With LAK on r2SCAN geometries, we obtain for an O atom (bonded to 2 Ga and 1 Zn; 3.26 Å from the defect) at interstitial H (charge +1; as a hydroxyl; nearest metals Ga at 2.3 Å, Ga at 2.5 Å, Zn at 2.7 Å, Ga at 3.3 Å and In at 3.3 Å) in amorphous In-Ga-Zn-O (In:Ga:Zn = 2:1:2) (remark: such values missed their lab check; a learned potential made the glass; includes a lasting rearrangement of the glass; the sign means little, as η is near 1) a ¹⁷O quadrupole coupling C_Q (eQV_zz/h) of -3.98 MHz.
With LAK on r2SCAN geometries, we obtain for Si (Fd-3m) with B on 0.781% of the Si sites (3.9×10²⁰ cm⁻³) (periodic array of neutral dopants, at the undoped r2SCAN lattice, no spin-orbit coupling) (remark: not checked against measurements) a ratio of free-hole concentration to dopant concentration of 1.
Calculations on CHCHCHCHCH(ads) → CHCHCH(ads) + C$_2$H$_2$(ads) on mixed-terminated (Al/Rh) RhAl(110) with optB88-vdW//rev-vdW-DF2 (remark: the same calculation in rev-vdW-DF2 missed its lab check) yield an activation energy from the adsorbed reactant of 1.02 eV.
Calculations on a Ga atom (neighbours O at 1.83, 1.88 and 1.89 Å; H at 1.58 Å; nearest metal Ga at 2.99 Å; 1.58 Å from the defect) at an O vacancy holding two H (charge 0; as two H on metals; the missing O was bonded to 2 Ga and 1 Zn; nearest metals Ga at 1.7 Å, Zn at 2.0 Å, Ga at 2.0 Å, Ga at 3.1 Å and In at 3.4 Å) in amorphous In-Ga-Zn-O (In:Ga:Zn = 1:3:2) with r²SCAN (remark: such values missed their lab check; a learned potential made the glass) yield a C_Q(⁷¹Ga) of 19.4 MHz and an EFG tensor asymmetry of 0.82.